| Compound | Space group | Method | Formation energy per atom [eV atom⁻¹] |
|---|---|---|---|
| Cu3AgIn4S8 | C2 | DFT-PBEsol | -0.45 |